{"compound": "Ni3Pt6AuB", "space_group": "Cmcm, #63", "method": "r2SCAN", "formation energy from the elements [eV/atom]": 0.0}
{"compound": "PtGe3O8", "space_group": "C2/m, #12", "method": "PBEsol", "formation energy from the elements [eV/atom]": -1.4}
{"compound": "ordered MgSe0.5S0.5", "space_group": "R-3m, #166", "method": "r2SCAN+rVV10", "formation energy from the elements [eV/atom]": -1.6}
{"compound": "SrIrAl4", "space_group": "Pmma", "method": "r2SCAN", "formation energy from the elements [eV/atom]": -0.6}
{"compound": "NaInZrTeSe6", "space_group": "C2", "method": "r2SCAN+rVV10", "formation energy from the elements [eV/atom]": -0.8}
{"compound": "SbF3", "space_group": "Ama2", "method": "HSE06+D3", "formation energy from the elements [eV/atom]": -2.4, "measured": "formation enthalpy = -915.5 kJ/mol (orthorhombic, 298 K)"}
{"compound": "Cu3AuAl4O8", "space_group": "R-3m", "method": "r2SCAN", "formation energy from the elements [eV/atom]": -2.2}
{"compound": "La3CTe", "space_group": "Pnma, #62", "method": "PBEsol", "formation energy from the elements [eV/atom]": -0.7}
{"compound": "rocksaline MgWN2", "method": "r2SCAN", "formation energy from the elements [eV/atom]": -1.0}
{"compound": "GdAl23GeSi5O48", "space_group": "P1, #1", "method": "r2SCAN", "formation energy from the elements [eV/atom]": -3.1}
{"compound": "Tl3PO4", "space_group": "P63", "method": "r2SCAN+rVV10", "formation energy from the elements [eV/atom]": -1.7}
{"compound": "AgGaTe2", "space_group": "I-42d", "method": "r2SCAN+rVV10", "formation energy from the elements [eV/atom]": -0.3, "measured": "formation enthalpy = -119.6 kJ/mol (298 K, EMF)"}
{"compound": "KSc24Te27", "space_group": "P-62m, #189", "method": "r2SCAN+rVV10", "formation energy from the elements [eV/atom]": -1.4}
{"compound": "Ba3Nb2O7(O2)", "space_group": "Cm, #8", "method": "r2SCAN", "formation energy from the elements [eV/atom]": -2.9}
{"compound": "Na3SeS2", "space_group": "P321", "method": "r2SCAN+rVV10", "formation energy from the elements [eV/atom]": -1.0}
{"compound": "La17GdO24Cl6", "space_group": "P1, #1", "method": "r2SCAN", "formation energy from the elements [eV/atom]": -3.6}